[r²SCAN+rVV10] Sr3MoO6 (01-12) surface (R-3, no. 148): surface energy = 0.95 J/m²
[r2SCAN] Ra12CaAu7 (R-3), (3-1-21) surface: surface energy = 0.33 J/m²
[PBEsol] L12 Ni3Ge (Pm-3m), (211) surface, no spin: surface energy = 2.30 J/m²
[r2SCAN] Na3Ge3Mo2O12 (110) surface (Ia-3d, no. 230): surface energy = 0.49 J/m²
[r2SCAN] TiNbCu2 (001) surface (P4/nmm, no. 129): surface energy = 1.62 J/m²
[r2SCAN] Sr4Nb3O10 (I4/mmm), (001) surface: surface energy = 0.82 J/m²
[r²SCAN+rVV10] Ti4SnC3 (10-11) surface (P6_3/mmc, no. 194): surface energy = 2.35 J/m²
[r²SCAN+rVV10] Bi24RuSb7S48 (010) surface (P1, no. 1): surface energy = 0.32 J/m²
[r²SCAN+rVV10] Nb2Te2Se (P21/m), (10-1) surface: surface energy = 0.35 J/m²
[r2SCAN] Y3Zn4Si4 (121) surface (Immm, no. 71): surface energy = 0.86 J/m²
[r2SCAN] HfTaAlC (20-21) surface (P6_3mc, no. 186): surface energy = 2.24 J/m²
[r2SCAN] Sr4Ti3Nb2O15 (R-3m), (01-12) surface: surface energy = 1.08 J/m²
[r²SCAN+rVV10] ordered PtSe0.5S0.5 (102) surface (P-4m2, no. 115) (remark: may be polar): surface energy = 1.15 J/m²
[r2SCAN] Y2Sc3Pd4Si6 (013) surface (Immm, no. 71): surface energy = 1.50 J/m²
[LDA] TiAl3-type TaGa3 (112) surface: surface energy = 1.43 J/m²
[r²SCAN+rVV10] CuGa3As2Se2 (001) surface (P-4m2, no. 115) (remark: may be polar): surface energy = 1.20 J/m²